Calculated properties

At the LC-ωPBE-D3(BJ)/SMD//B3LYP-D4 with no outer waters level, the reaction between neutral C2H3N3 and the [Ag(C2H3N3)(H2O)2]⁺ cation in water that yields [Ag(C2H3N3)2]⁺ and releases 2 H2O (ligand, in any protonation state: 1,2,4-triazole) (remark: the same calculation in ωB97M-V/SMD missed its lab check; the method's mean absolute error on like measurements is 10.4 log units) shows a log10 of the binding constant at 25 °C of 5.3.
At the DD-PBE0 on HSE06 geometries level, technetium on the silicon site in β-Si3N4 (charge state 0, total spin 1/2, point group approx. Cs) shows a net spin on all the N atoms of 0.23 electrons, a net spin on all the Si atoms of 0.03 electrons and a net spin on all the Tc atoms of 0.74 electrons.
According to HSE06, iron in an interstitial position in m-HfO2 (total magnetization (μB): 3 for q = +3, 4 for q = +2) (remark: a lower electronic state was found; the host also self-traps holes; such barriers missed their lab check, and real ones can be far lower) has a classical capture barrier from the configuration-coordinate curves (hole capture at charge +2) of 0.05 eV and a Marcus capture barrier (hole capture at charge +2) of 0.03 eV.
At the HSE06 level, a vacant aluminum site adjacent to scandium on the aluminum site in wurtzite AlN (P63mc) (charge -1, spin 1, about Cs symmetry, nucleus: N with 3 Al at 1.87 to 1.89 Å, with the most spin, mean of 2 alike) shows an isotropic ¹⁴N hyperfine coupling a of 15.1 MHz, an axial ¹⁴N hyperfine coupling b (A∥ = a + 2b) of 18.4 MHz, a quadrupole coupling eQVzz/h of ¹⁴N of 5.35 MHz, a field-gradient asymmetry η of 0.03, a net spin on the atom (in its Voronoi cell) of 0.810 electrons and a net s spin on the atom (in its PAW sphere) of 0.021 electrons.